Simulation summary

| Crystal | Symmetry | Theory | D(E) averaged from about 0.2 eV below to about 0.2 eV above EF [states/eV per atom] | Largest on-site spin moment [μ_B] | Largest single-atom μ_orb (magnitude) [μ_B] |
|---|---|---|---|---|---|
| Fe₂CoPd | Cmmm | PBEsol+SOC | 0.827 | 2.676 | 0.090 |